Formula; Symmetry; Method; Result
Li4Al5O8; R3m; r2SCAN; average volume per atom 9 Å3/atom
Co2 P1 V3; Fd-3m, #227; r2SCAN; "max. atomic moment 1.02 μB; saturation magnetisation μ_0M_s 0.81 T; magnitude of the spin polarisation of the Fermi-level density of states 95 %; energy advantage of parallel spin alignment over the best alternative arrangement 20 meV per magnetic atom"
Ba1 Cu1 S3 Ti1; Cmcm, #63; r2SCAN; "ρ 4.65 g/cm3; energy above the convex hull of competing phases 44 meV/atom; cohesive energy (E_coh) 4.84 eV/atom"
Na3BiV2O8; P-3; r2SCAN; calculated minimum direct energy gap 3.37 eV